1. WTiMoS6 (P3m1), arsenic substituting for sulfur (site 5 of 6), 16.7% As: r2SCAN+D3(BJ) DOS near EF (about ±0.4 eV) 0.474 states/eV per atom
2. TaNb2C3 (I4/mmm), neutral C-on-Nb antisite, 30-atom cell: r2SCAN DOS near EF (about ±0.4 eV) 0.272 states/eV per atom
3. MoSiC2 (P3m1), Sb substituting for Si (site 3 of 3), 1 in 12: RPBE DOS near EF (about ±0.4 eV) 0.414 states/eV per atom
4. CaSnPb2 (P4/mmm), strontium substituting for calcium, 12.5% Sr: r2SCAN (remark: doubtful) DOS near EF (about ±0.4 eV) 0.381 states/eV per atom
5. Si3CGe2 (P3m1), neutral Ge vacancy (site 2 of 2), 24-atom cell: PBE DOS near EF (about ±0.4 eV) 0.251 states/eV per atom
6. Au2In2SnSb (Amm2): PBEsol DOS near EF (about ±0.4 eV) 0.398 states/eV per atom
7. MgInAl2Si2 (Pmn21), antimony substituting for silicon (next to 4 Al, 2 In and 3 Mg), 1 in 8: LDA DOS near EF (about ±0.4 eV) 0.344 states/eV per atom
8. TaWCN (Pmm2), oxygen substituting for nitrogen, under -2% of biaxial strain in the (001) plane (on the ordered crystal's own axes), 25% O: PBE DOS near EF (about ±0.4 eV) 0.124 states/eV per atom
9. Ti3Co3GeSi2 (P31m): RPBE (remark: doubtful: the average over energy may be far from the value at the Fermi level itself, and can even change the other way) DOS near EF (about ±0.4 eV) 0.705 states/eV per atom
10. Hf2CN (C2/m), O substituting for N (site 1 of 2), 25% O: optB86b-vdW (remark: doubtful: the average over energy may be far from the value at the Fermi level itself, and can even change the other way) DOS near EF (about ±0.4 eV) 0.261 states/eV per atom
11. CoNi3Si8 (Pmmm), zinc substituting for nickel (site 2 of 2), 1 in 6: LDA DOS near EF (about ±0.4 eV) 0.293 states/eV per atom
12. L12 YAl3 (Pm-3m): AM05 DOS near EF (about ±0.4 eV) 0.313 states/eV per atom